{"compound": "gas-phase dissociative ionization e⁻ + CrO2(NMe2)2 → CrO2(NMe2)⁺ + NMe2 + 2 e⁻", "method": "ωB97M-V//ωB97X-D3(BJ)", "remark": "not checked against measurements; the double hybrid and the other functionals disagree; spin-contaminated", "thermochemical threshold at 0 K [eV]": 10.94}
{"compound": "B1 magnesia", "system": "Hg replacing Mg, charge +2, spin 1, about Oh symmetry, nucleus: Hg with 6 O at 2.15 to 2.16 Å, part of the defect and with the most spin", "method": "HSE06", "remark": "the isotropic part lacks core polarization", "A_iso(¹⁹⁹Hg) [MHz]": -1660, "anisotropic ¹⁹⁹Hg hyperfine constant b (A∥ = a + 2b) [MHz]": 0.00}
{"compound": "reaction cyclo[CH2CH2CH2CHCH]* → cyclo[CH2CH2CHCHCH]* + H* on Al-terminated Ni2Al3(10-11)", "method": "harmonic transition-state theory on RPBE//rev-vdW-DF2", "log10 kf(200 °C) in s⁻¹": 2.8, "log10 kf(300 °C) in s⁻¹": 4.6, "log10 kf(400 °C) in s⁻¹": 5.9, "base-10 logarithm of the per-site reverse rate constant in s⁻¹ at 300 °C and unit coverages": 4.7, "log10 of the reaction probability per incident gas molecule at 300 °C": -6.5}
{"compound": "cubic boron arsenide", "space_group": "F-43m, cubic", "system": "complex formed by C replacing As and C replacing As, charge 0, Cs symmetry, local vibrational mode: the 7th highest of 12 found about its light atoms, in a phonon gap", "method": "r2SCAN", "remark": "its lab check passed, but had no case like this; the structure may be metastable in r2SCAN; a nearby empty level may soften the modes too much; further local modes may be missing", "¹²C→¹³C isotope shift of the harmonic frequency with both defect C atoms substituted [cm⁻¹]": -6.0}
{"compound": "Nb4N3", "space_group": "I4/mmm", "system": "Ti migration by the interstitial mechanism", "method": "optB86b-vdW on r2SCAN geometries", "remark": "not checked against measurements", "migration barrier within the (001) plane [eV]": 2.01, "migration barrier in all three dimensions [eV]": 3.26, "solution energy at the highest saddle point, relative to bulk Ti [eV]": 7.33}
{"compound": "bare In0.5Ga0.5As(110)", "system": "N atom (bonded to 2 C, and to Ga of the surface) of intact adsorbed pyridine, coverage 0.69 per nm²", "method": "HSE06 ΔSCF on r2SCAN+rVV10 geometries", "remark": "not checked against measurements; the alloy is an ordered stand-in; less sure, as electrons probably drifted into a level that the hole pulls down", "nitrogen 1s core-level binding energy shift relative to N with 2 C neighbours in gaseous pyridine [eV]": 0.24}
{"compound": "the gas-phase protolysis BH2CH3 + H2 → BH3 + CH4", "method": "CCSD(T)//ωB97X-D3(BJ)", "ΔrH(298 K) [kJ/mol]": -4.8}
{"compound": "4H-SiC(000-1) surface with every top C atom bearing one H, once 3.1 HCl/nm² have been adsorbed", "system": "removal of one surface atom as SiCl3(g), in-plane supercell area: 0.98 nm2", "method": "r2SCAN+rVV10", "remark": "not checked against measurements; a rebuilt layer, which a real surface needn't reach; an upper bound; on the hexagonally stacked one of this polytype's two terraces", "minimum removal energy over the sites sampled, any ligands coming from the surface [eV]": 3.56}